Task: estimate the hybrid DFT (HSE06) result for InBr2Cl [P1].
Answer: theoretical min. direct gap 4.072 eV

Task: estimate the DFT (LDA) result for barium gallium oxide (Ba3GaO) [Pm-3m].
Answer: average DOS within approximately ±0.2 eV of the Fermi level 0.932 states/eV per atom, G_Hill 19.36 GPa, aggregate Young's modulus Y (VRH) 50.18 GPa, elastic stiffness c11 72.71 GPa, elastic stiffness c12 25.09 GPa and elastic stiffness c44 16.86 GPa

Q: What does DFT (r2SCAN) give for MnFe2Al3 intermetallic [Cmmm] (at the lattice parameters of MnFe2Ga3)?
A: The mean nearest-neighbor separation is 2.633 Å and the average of the 12 shortest interatomic distances from the Al site is 2.655 Å.

Task: estimate the DFT (r2SCAN) result for ordered Mg0.5Hg0.5Te [P3m1].
Answer: theoretical min. direct gap 0.617 eV